DFT results

IrRhPt10 (I4/mmm) by DFT (PBEsol) (remark: without LO-TO splitting) -> highest Γ-point phonon frequency 210 cm^-1
Cd2Zn4S5Se (R3m, no. 160) by DFT (r2SCAN) (remark: without LO-TO splitting) -> highest Γ-point phonon frequency 342 cm^-1
Ag3BiS4 (I-42m, no. 121) by BEEF-vdW (remark: without LO-TO splitting) -> highest Γ-point phonon frequency 238 cm^-1
MnSb2 (I4/mcm, no. 140) by MACE-MPA-0 (machine-learned potential) (remark: without LO-TO splitting) -> highest Γ-point phonon frequency 123 cm^-1